DFT results

Ba4Bi2S (C2/m) by r2SCAN+rVV10 → electron m* at 20° relative to [101] 0.30 mₑ, electron effective mass along [010] 0.44 mₑ, electron m* at 4° relative to [10−1] 0.60 mₑ
Sr<sub>12</sub>Zn<sub>2</sub>Co<sub>6</sub>O<sub>25</sub> (C2/m) by r2SCAN+U → electron effective mass along [010] 1.8 mₑ, electron effective mass along a 1.8 mₑ
KYHg<sub>2</sub>F<sub>8</sub> (Pmmm) by r²SCAN → electron effective mass along [001] 0.53 mₑ, electron effective mass along a 0.56 mₑ, electron effective mass along [010] 0.62 mₑ
Cs<sub>2</sub>NaTiF<sub>6</sub> (C2/m) by r2SCAN+U → electron effective mass along [010] 41 mₑ
Ca<sub>2</sub>PuBr<sub>6</sub> (R-3) by r2SCAN+rVV10 → effective mass of conduction electrons within the a–b plane 3.0 mₑ, electron effective mass along [001] 3.0 mₑ
SrSiS<sub>3</sub> (C2/m) by r²SCAN → effective electron mass at 4° to the a* axis 0.59 mₑ, electron effective mass along [010] 0.72 mₑ, electron m* at 4° relative to the c axis 0.90 mₑ
Na2LiGaAs2 (Cmce) by r²SCAN → electron effective mass along [010] 0.17 mₑ, electron effective mass along [001] 0.18 mₑ, electron effective mass along a 0.18 mₑ
KCu(SO4)2 (P-1) by r²SCAN → electron m* at 30° relative to [1−11] 5.2 mₑ, electron m* at 8° relative to [11−1] 21 mₑ
KHgNiCl<sub>6</sub> (C2) by r2SCAN+U+rVV10 → electron effective mass along [010] 2.3 mₑ, electron effective mass along a 4.0 mₑ, m<sub>e</sub>* (⊥ ab) 24 mₑ
C18H14OS2 (P-1) by r2SCAN+rVV10 → electron m* at 2° relative to [110] 2.0 mₑ, electron m* at 3° relative to [1−10] 2.6 mₑ, m<sub>e</sub>* at 2° from the ab-plane normal 49 mₑ
PrP<sub>3</sub>O<sub>9</sub>·3H<sub>2</sub>O (P-6) by r²SCAN → effective mass of conduction electrons within the a–b plane 0.53 mₑ, electron effective mass along [001] 0.56 mₑ
Rb<sub>2</sub>TcBr<sub>4</sub>Cl<sub>2</sub> (I4/mmm) by r2SCAN+rVV10 → effective mass of conduction electrons within the a–b plane 3.1 mₑ, electron effective mass along [001] 1.9 mₑ
Cs<sub>2</sub>Ag<sub>2</sub>ZrS<sub>4</sub> (C222) by r2SCAN+rVV10 → electron effective mass along a 0.49 mₑ, electron effective mass along [010] 0.69 mₑ, electron effective mass along [001] 0.70 mₑ
La<sub>3</sub>MoO<sub>7</sub> (Cmcm) by r2SCAN+U → electron effective mass along [001] 0.84 mₑ, electron effective mass along [010] 1.2 mₑ, electron effective mass along a 2.1 mₑ
La<sub>5</sub>Gd<sub>3</sub>O<sub>12</sub> (P1) by r²SCAN → electron m* at 18° relative to [111] 0.73 mₑ, electron m* at 16° relative to [01−1] 0.74 mₑ, electron m* at 3° relative to [1−1−1] 0.75 mₑ
Fr<sub>2</sub>CaBr<sub>2</sub>Cl<sub>2</sub> (I4/mmm) by r2SCAN+rVV10 → effective mass of conduction electrons within the a–b plane 0.35 mₑ, electron effective mass along [001] 0.37 mₑ
Ga<sub>3</sub>O<sub>3</sub>N (P-6) by r²SCAN → effective mass of conduction electrons within the a–b plane 0.27 mₑ, electron effective mass along [001] 0.25 mₑ
Cs<sub>3</sub>LiPu<sub>2</sub>Se<sub>6</sub> (C2/m) by r2SCAN+rVV10 → electron effective mass along a 4.2 mₑ, electron effective mass along [010] 5.0 mₑ
KCaIBr<sub>2</sub> (Cmcm) by r2SCAN+rVV10 → electron effective mass along a 0.45 mₑ, electron effective mass along [010] 1.1 mₑ, electron effective mass along [001] 2.4 mₑ
BaTi<sub>6</sub>O<sub>12</sub> (P-1) by r2SCAN+U → m<sub>e</sub>* at 18° from the (010) plane normal 3.6 mₑ, electron m* at 8° relative to [1−11] 4.9 mₑ, electron m* at 8° relative to [10−1] 14 mₑ
SnGeS<sub>2</sub> (P2<sub>1</sub>/m) by r2SCAN+rVV10 → effective electron mass at 27° to the a* axis 0.31 mₑ, electron effective mass along [010] 0.38 mₑ, electron m* at 5° relative to [10−1] 0.80 mₑ
BaCdV<sub>2</sub>O<sub>7</sub> (Pnma) by r²SCAN → electron effective mass along [010] 3.2 mₑ, electron effective mass along [001] 8.1 mₑ, electron effective mass along a 33 mₑ
Sr<sub>2</sub>V(BO<sub>3</sub>)<sub>2</sub> (R-3m) by r2SCAN+U → effective mass of conduction electrons within the a–b plane 0.75 mₑ, electron effective mass along [001] 0.36 mₑ
X2-Sc<sub>2</sub>SiO<sub>5</sub> (C2/c) by r²SCAN → electron effective mass along [010] 2.5 mₑ, electron effective mass along [001] 2.7 mₑ
ZrS (I4<sub>1</sub>md) by r²SCAN → effective mass of conduction electrons within the a–b plane 0.31 mₑ, electron effective mass along [001] 0.70 mₑ
La2CrVS6 (P21/c) by r²SCAN → electron effective mass along [010] 2.0 mₑ, electron m* at 5° relative to the c axis 2.3 mₑ, effective electron mass at 5° to the a* axis 12 mₑ
KAgSeO<sub>4</sub> (P31c) by r²SCAN → effective mass of conduction electrons within the a–b plane 0.44 mₑ, electron effective mass along [001] 0.63 mₑ
KNaZrCl<sub>6</sub> (P-31c) by r2SCAN+rVV10 → effective mass of conduction electrons within the a–b plane 15 mₑ, electron effective mass along [001] 21 mₑ
C<sub>16</sub>H<sub>18</sub>NO<sub>3</sub>P (P-1) by r2SCAN+rVV10 → m<sub>e</sub>* at 14° from a 4.0 mₑ, m<sub>e</sub>* at 16° from the (010) plane normal 11 mₑ
PrSI (R-3m) by r2SCAN+rVV10 → effective mass of conduction electrons within the a–b plane 0.89 mₑ, electron effective mass along [001] 12 mₑ
K<sub>4</sub>HBrCl<sub>2</sub> (P2/m) by r2SCAN+rVV10 → electron effective mass along [010] 0.68 mₑ, m<sub>e</sub>* at 7° from the ab-plane normal 1.0 mₑ, m<sub>e</sub>* at 7° from a 1.6 mₑ
La<sub>2</sub>AsH<sub>3</sub> (C2/m) by r²SCAN → electron effective mass along [010] 0.26 mₑ, m<sub>e</sub>* at 30° from the ab-plane normal 0.40 mₑ, electron m* at 10° relative to [10−1] 3.0 mₑ